crystal & system & method & remark & result \\
\hline
HfO₂/SiO₂ gate stack on Si₀.₇₅Ge₀.₂₅(001) biaxially strained to Si & O vacancy with added 2 F (charge 0; 0.2 Å into the Si0.75Ge0.25 from the Si0.75Ge0.25/SiO2 interface at the channel's upper face; nearest its centre are Si at 1.0 Å, F at 1.4 Å and O at 1.7 Å) in a stack & PBEsol on HSE06 geometries & atoms' shifts narrowly missed their lab check; one small model of the interface; the alloy is an ordered stand-in & defect-induced initial-state Ge 2p core-level shift for one atom 3.7 Å from the defect center 0.04 eV; defect-induced initial-state O 1s core-level shift for one atom 3.8 Å from the defect center 0.21 eV; defect-induced initial-state Si 2p core-level shift for one atom 4.0 Å from the defect center 0.10 eV; defect-induced initial-state Si 2p core-level shift for one atom 4.1 Å from the defect center 0.09 eV; defect-induced initial-state O 1s core-level shift for one atom 4.3 Å from the defect center 0.00 eV; defect-induced initial-state Si 2p core-level shift for one atom 4.3 Å from the defect center -0.04 eV \\
SiO2 on Si0.75Ge0.25(001) strained to Si & Si vacancy (charge 0; 8.9 Å into the Si0.75Ge0.25 from the interface; nearest its centre are Ge at 2.0 Å, Si at 2.0 Å and Si at 2.0 Å) in a stack & PBEsol on HSE06 geometries & atoms' shifts narrowly missed their lab check; one small model of the interface; the alloy is an ordered stand-in & defect-induced initial-state Ge 2p core-level shift for one atom 2.0 Å from the defect center 0.22 eV; defect-induced Si 2p BE shift without final-state effects (one atom 2.0 Å from the defect center, lower signed value of the 2 site types there) 0.34 eV; initial-state Si 2p BE shift due to the defect for the atom with the higher of 2 distinct values 2.0 Å from its center 0.54 eV; defect-induced initial-state Si 2p core-level shift for one atom 2.1 Å from the defect center 0.27 eV; defect-induced initial-state Ge 2p core-level shift for one atom 3.5 Å from the defect center 0.09 eV; average initial-state Ge 2p BE shift due to the defect for the 2 atoms in the lower-valued of 2 groups 3.6 Å from its center 0.02 eV \\